Calculated properties

PBEsol run on W substitution for Si at the (112)[1-10] symmetric tilt GB in C11b-type MoSi2, 1 solute atom per 0.82 nm² (remark: not checked against measurements; the solute relaxes over 1 Å off that site) finished: segregation energy from a substitutional site in bulk MoSi2 (negative if bound) (most stable site) = -2.52 eV
r²SCAN run on S substituting for Si at the coincidence interface of tetragonal MoSi2(110) with β-Si3N4(0001), one solute atom per 0.53 nm², matched at 3:1 surface cells, rotated by 29.9°, Si3N4 strained by 3.1% and 2.8% (remark: not checked against measurements; an idealized interface, with no sites tried inside the Si3N4) finished: segregation energy from a substitutional site in bulk MoSi2 (negative if bound) (most stable site) = -2.19 eV
PBEsol run on substitutional S on Si sites at the MoSi2(110)/TiN(111) interface (tetragonal MoSi2, N-terminated TiN), one solute atom per 0.71 nm², with TiN strained 0.9% and 0.6% to fit a 4:9 surface-cell match at 0.1° rotation (remark: not checked against measurements; an idealized interface, with no sites tried inside the TiN) finished: segregation energy from a substitutional site in bulk MoSi2 (negative if bound) (most stable site) = -1.53 eV
r²SCAN run on Si substituting for Mo at the coincidence interface of tetragonal MoSi2(110) with Ta-terminated WC-type TaN(0001), substituting for Mo 0.9 Å from the interface plane, one antisite atom per 0.71 nm², matched at 4:9 surface cells, rotated by 0.1°, TaN strained by 2.8% and 2.5% (remark: not checked against measurements; an idealized interface, with no sites tried inside the TaN) finished: segregation energy from a substitutional site in bulk MoSi2 (negative if bound) = -2.34 eV